Crystal; Symmetry; Case; Functional; Remark; Maximum zone-center phonon frequency (no LO-TO splitting) [cm^-1]
cubic Sn4Se3S; Pm-3m; at the lattice parameters of Pb4Se3S; GGA-PBEsol; without LO-TO splitting; 91